First-principles data

formula & symmetry & case & theory & result \\
\hline
Hf2(BO4)(PO4) & I-4m2 & temperature: 300 & Boltzmann equation in r²SCAN & average lattice thermal conductivity at 300 K from the Boltzmann transport equation with r2SCAN 18.29 W/(m K); κ_lat along the lowest-conductivity axis (T = 300 K, r²SCAN) 17.0 W/(m K); κ_L anisotropy (max/min) at 300 K from the r²SCAN phonon BTE 1.23; ⟨Γ/ω⟩ (phonon BTE, r2SCAN, 300 K) 1.05 %; relative coherence contribution to the lattice thermal conductivity at 300 K (BTE, r2SCAN) 2.08 % \\
Y2W3O12 & P-1 & temperature: 300 & Boltzmann equation in r²SCAN & average lattice thermal conductivity at 300 K from the Boltzmann transport equation with r2SCAN 1.47 W/(m K); 300 K lattice thermal conductivity (LTC) in the lowest-κ direction from r2SCAN Boltzmann transport calculations 1.22 W/(m K); κ_L anisotropy (max/min) at 300 K from the r²SCAN phonon BTE 1.38; mean phonon Γ/ω (r2SCAN, 300 K) 3.5 %; relative coherence contribution to the lattice thermal conductivity at 300 K (BTE, r2SCAN) 35.00 % \\